Calculated properties

Q: What does r²SCAN+rVV10 give for melt-quenched amorphous LaAlHfOx (La:Al:Hf = 60:21:19) (remark: a learned potential made the glass)?
A: The density is 6.33 g/cm³.

Q: What does r²SCAN+rVV10 give for melt-quenched amorphous In–Sb–Se (6 at.% In, 13 at.% Sb and 81 at.% Se) (remark: a learned potential made the glass)?
A: The density is 4.76 g/cm³.